DFT results

Ni substituting for Ir (Ni_Ir) (next to 10 Ir and 2 Ti) in TiIr7 (space group Fm-3m, #225) (substitution level 1/28) was studied in DFT-r2SCAN, where its a-axis lattice constant equals 7.677 angstrom, its average bond length at the dopant site (12 nearest neighbors) equals 2.701 angstrom and its relative change in volume per atom equals -0.662 %.
Within PET-OMAD-S (machine-learned potential), Na2CdSiSe4 (space group I-42m, #121) is found to have a volume per atom of 23.2 Å³/atom.
S substituting for P (S_P) (next to 3 Pd) in La2PtPdP2 (space group P-6m2, #187) (substitution level 1/8) was studied in DFT-r2SCAN, where its density of states within about 0.4 eV of the Fermi energy equals 0.432 states/eV per atom.
Within DFT-r2SCAN, the (100) surface of Fe7Co (space group I4/mmm) (5.9 Å film) is found to have a vacuum work function of 4.85 eV.
Fe5Co7 (space group P3m1) was studied in DFT-PBEsol (remark: doubtful), where its density of states within about 0.4 eV of the Fermi energy equals 1.391 states/eV per atom, its DOS spin polarization near EF equals -9.30 % and its maximum local spin moment equals 2.116 μ_B.
SrMgPt2Sn (space group I-4m2, #119) was studied in PET-MAD-S 1.6 (machine-learned potential), where its second-order elastic constant C44 equals 33.25 GPa, its Poisson's ratio (Voigt–Reuss–Hill average) equals 0.339, its polycrystalline longitudinal sound velocity equals 3.643 km s⁻¹, its transverse sound velocity vt of the polycrystalline aggregate equals 1.798 km s⁻¹ and its elastic Debye temperature θD equals 213.6 K.
Ti2Ir3Rh3 (space group P-6m2, #187) was studied in DFT-r2SCAN, where its a-axis lattice constant equals 5.472 angstrom and its unit-cell edge length c equals 4.369 angstrom.
Mn3Al9Ga (space group Cm, #8) (dopants on nearby sites) was studied in r2SCAN+rVV10, where its density of states within about 0.4 eV of the Fermi energy equals 0.403 states/eV per atom, its DOS spin polarization near EF equals -17.07 %, its net magnetic moment of the simulation cell (spin only) equals 10.89 μ_B and its maximum local spin moment equals 2.199 μ_B.
The (11-20) facet of Tl3AsSe3 (space group R3m, #160) (4.9 Å thick layer) was studied in DFT-PBEsol, where its surface energy per unit area equals 0.24 J/m2.
Within DFT-HSE06, the (11-20) facet of NaYSSe (space group R3m, #160) (6.0 Å thick layer) is found to have a computed minimum vertical band gap of 2.480 eV.
The (100) facet of SrAgZn2In (space group Imm2, #44) (8.7 Å thick layer) was studied in optPBE-vdW (remark: doubtful: it includes the strain energy of another functional's geometry), where its surface energy per unit area equals 0.76 J/m2.
Sb substituting for W in D019 WIr3 (space group P63/mmc) (16.7% Sb) was studied in HSE12, where its density of states within about 0.4 eV of the Fermi energy equals 0.376 states/eV per atom.
Within BEEF-vdW, a neutral Pt vacancy (V_Pt) (site 1 of 4) in Mn2Pt9Pd (space group P4/mmm, #123) (supercell size: 48 atoms) (remark: doubtful) is found to have a net magnetic moment of the simulation cell (spin only) of 37.38 μ_B.
Within DFT-r2SCAN, a neutral Ti antisite on the Zn site (Ti_Zn) in Ti2NbZn (space group I4/mmm, #139) (supercell size: 36 atoms) is found to have a density of states within about 0.4 eV of the Fermi energy of 1.013 states/eV per atom.
Within DFT-PBEsol, the (110) surface of Ta5Ru3 (space group P4/mmm) (11.2 Å film) is found to have a surface energy per unit area of 2.59 J/m2.
Within rMS-RPBEl, Zr3RuRh2 (space group P-3m1, #164) (remark: doubtful: it includes the strain energy of another functional's geometry) is found to have a ΔEf of -0.74 eV atom⁻¹.
Within DFT-r2SCAN, the (010) facet of Hf2ZrIrAu2Al3 (space group Amm2, #38) (11.6 Å thick layer) is found to have a computed band gap of 0.00 eV.
Within r2SCAN+rVV10, the (110) facet of ZrPbO4 (space group I4_1md, #109) (9.8 Å thick layer) is found to have an E_vac − E_CBM of 6.26 eV.
Within SOGGA, LaY3AgAu (space group I4/mmm, #139) is found to have a computed band gap of 0.00 eV.
Within PET-MAD-S 1.6 (machine-learned potential), the (100) facet of Li2HgHF6 (space group C2/m, #12) (11.2 Å thick layer) is found to have a surface energy per unit area of 0.26 J/m2.
Within MS1, a neutral P vacancy (V_P) (site 2 of 2) in In7P2Sb5 (space group Cm, #8) (42-atom simulation cell, with respect to the elemental phases) (remark: doubtful: it includes the strain energy of another functional's geometry) is found to have a formation enthalpy of 1.99 eV.
Within r2SCAN+D3(BJ)-ATM, the (11-20) facet of InGa2B2P5 (space group R3m, #160) (5.4 Å thick layer) (remark: doubtful: the cells may differ in a second way, such as a distortion that only some of them made, so their differences needn't come from the stated change) is found to have a surface energy per unit area of 0.67 J/m2.
The (100) facet of TaNb2C3 (space group P4/nmm, #129) (4.7 Å thick layer) was studied in DFT-HSE06, where its computed band gap equals 0.00 eV.
Within MS-B86bl, LaRhAsF (space group P4/nmm) is found to have a computed band gap of 0.00 eV.